Computed values

rev-vdW-DF2 run on parallel bilayer of H-WTe2 on PtS2 in AbC AbA stacking, sites lettered from the bottom, anions in capitals, strained to a common lattice (remark: not checked against measurements; sensitive to the choice of valence shells) finished: interlayer spacing between the facing atomic planes = 3.103 Å
LDA run on parallel bilayer of Sb2Te3 in AbCaB CaBcA stacking, sites lettered from the bottom, anions in capitals (remark: not checked against measurements) finished: interlayer spacing between the facing atomic planes = 2.568 Å, interlayer shear mode of rigid layers = 20.6 cm-1, interlayer breathing mode of rigid layers = 26.5 cm-1
LAK on r2SCAN geometries run on amorphous multicomponent oxide with In, Ga and Zn cations in a mole ratio of 1:2:1, O atom (bonded to 1 Ga and 3 Zn; 3.53 Å from the defect) at an O vacancy with one H 2.4 Å away (charge -1; as H on metal; the missing O was bonded to 3 Ga; the metals nearest to the vacant site are Ga at 1.4 Å, Zn at 2.0 Å, Ga at 2.3 Å, Zn at 3.0 Å and Ga at 3.2 Å) (remark: such values missed their lab check; a learned potential made the glass; metals trap two of the electrons, and in HSE06 such forms are almost never as stable as charge +1) finished: quadrupole coupling C_Q of ¹⁷O = -2.06 MHz
RPBE//rev-vdW-DF2 run on SiBr₂N(CH₃)₂* → N(CH₃)₂* + SiBr₂* on the Si/Ti-terminated C54-TiSi₂(131) surface, indexed with a < b < c (remark: a bond is so stretched that an adsorbate may be little more than its pieces; only an estimate, as no saddle converged; a reactant or product has no intact minimum; further bonds break past the saddle) finished: activation barrier from the adsorbed reactant = 0.75 eV
r2SCAN with half a core hole run on a-InZnO (In:Zn = 1:5), O atom (neighbours Zn at 1.89 Å (which has 3 O), Zn at 1.94 Å (4 O), Zn at 1.98 Å (4 O), Zn at 2.00 Å (4 O); 3.04 Å from the defect) at an O vacancy (charge +2; the missing O was bonded to 1 In and 3 Zn; nearest metals Zn at 2.4 Å, Zn at 2.5 Å, Zn at 2.7 Å, Zn at 3.1 Å and In at 3.1 Å) (remark: such values missed their lab check; a learned potential made the glass; includes a lasting rearrangement of the glass) finished: shift of the onset of the O K-edge absorption (relative to the same atom without the defect) = -0.24 eV, shift of the centroid of the O K-edge absorption (relative to the same atom without the defect) = 0.17 eV
DD-PBE0 on HSE06 geometries run on monoclinic HfO₂ (space group No. 14), F_O–Zr_Hf pair, charge 0, spin 1/2, on the O site with 3 Hf at a mean 2.08 Å, about C1 symmetry, nucleus: Hf with 7 O at 2.03 to 2.25 Å, 3.37 Å from the atom with the most spin finished: net spin on the atom (in its Voronoi cell) = 0.025 electrons
B2GP-PLYP-D3(BJ)//ωB97X-D3(BJ) run on gas-phase ion-pair formation e⁻ + BMe3(OMe2) → BMe2(OMe2)⁺ + CH3⁻ + e⁻ (remark: not checked against measurements) finished: thermochemical threshold energy at 0 K = 8.30 eV
r2SCAN + T-matrix run on Si, Ag_Si, charge +1 (remark: not checked against measurements; rough, as its electronic state depends on the k-points; sensitive to a small gap between the defect's levels) finished: lowest resonant phonon-scattering frequency (sharp or broad, from the scattering phase shifts) = 1.5 THz
RPBE//r2SCAN+rVV10 run on hydroxylated cubic bixbyite In₂O₃(111) with 3.4 bridging OH groups per nm², reaction O-SnI3* + H2O → O-SnI2(OH)* + HI (co-reactant's ligand exchange; following O-H* + SnI4 → O-SnI3* + HI; the grafted Sn is bonded to one O and one OH of the surface), 1.78 nm² cell (remark: r2SCAN+rVV10 missed its lab check on barriers; a higher saddle may lie on the way; a lower path may exist; the barrier may be largely the molecule's release from another site) finished: activation barrier (from the adsorbed state) = 1.38 eV, transition-state energy (relative to the separated reactants) = 0.95 eV, reverse barrier (from the adsorbed products) = 0.19 eV, overall barrier (largest rise from any state to a later one, desorption included) = 1.38 eV
r2SCAN on HSE06 geometries run on β-Ga₂O₃ (space group No. 12), Li_Ga, charge +1, spin 3/2, on the Ga site with 4 O at a mean 1.84 Å, about Cs symmetry, nucleus: Ga with 4 O at 1.82 to 1.89 Å, 3.54 Å from the atom with the most spin, mean of 2 alike (remark: the ground state is unsure; the isotropic part lacks core polarization; in a test radical the isotropic part was over 25% off the all-electron value) finished: isotropic ⁶⁹Ga hyperfine coupling a = -26.6 MHz, axial ⁶⁹Ga hyperfine coupling b (A∥ = a + 2b) = 0.45 MHz
r2SCAN+rVV10//rev-vdW-DF2 run on SiH₂Cl₂* dissociation to SiH₂Cl* + Cl* on the Ni/Si termination of NiSi(111), EtCp-precovered at 1.9 nm⁻², 1.54 nm² cell (remark: not checked against measurements; an adsorbed state may be short-lived) finished: reaction energy (each species adsorbed separately) = -1.57 eV
r2SCAN run on a-GaZnO (Ga:Zn = 2:1), Ga atom (bonded to 4 O; 3.62 Å from the defect) at an O vacancy (charge +2; the missing O was bonded to 3 Ga; nearest metals Ga at 1.9 Å, Ga at 1.9 Å, Ga at 2.1 Å, Ga at 3.2 Å and Zn at 3.5 Å) (remark: such values missed their lab check; a learned potential made the glass; includes a lasting rearrangement of the glass) finished: quadrupole coupling C_Q of ⁷¹Ga = 36.1 MHz, field-gradient asymmetry η = 0.54
rev-vdW-DF2//r2SCAN+rVV10 run on otherwise clean AlN(101̄0), reaction Al(CH3)2* → AlCH3* + CH3* (decomposition of an adsorbed fragment; the group's CH3 moves to a surface Al atom that is three or more bonds from its site, and its Al atom bonds to a surface N atom that is two bonds from its site) at two bonded surface atoms (Al-H and N-Al(CH3)2), 1.23 nm² cell (remark: r2SCAN+rVV10 missed its lab check on barriers) finished: activation barrier = 0.14 eV, reverse barrier = 0.46 eV
r2SCAN molecular dynamics run on Cl/Cu(111) with 9.1 Cl per nm² added to the bare surface, one impact of a neutral 35 eV Ar atom, incident along the normal, aimed at a point 0.1 Å from the middle of the widest gap between the top atoms, on a line that passes 0.09 Å from Cu 0.5 Å below the top and 1.39 Å from Cu 2.5 Å below the top, slab at 0 K, depths below the host's highest atom, negative above it (remark: one trajectory, not a mean) finished: kinetic energy of the slab (at 157.1 fs) = 10.13 eV, kinetic energy of the slab (at 518.8 fs) = 5.44 eV
r2SCAN+rVV10 run on CuI (bulk) (space group F-43m), etch reaction CuI(s) + 2 pyridine(g) → CuI(py)2(g) (py = pyridine) finished: overall reaction energy per atom removed = 0.01 eV
PBEsol on rescaled r2SCAN geometries run on OsSi (space group No. 221), freestanding NW (wire axis ∥ [110], D = 0.97 nm), 24 atoms per repeat, as Os12Si12 (remark: not checked against measurements) finished: excess energy over the bulk crystal (0 K) = 0.892 eV/atom, excess energy per nominal surface area (0 K) = 2.72 J/m²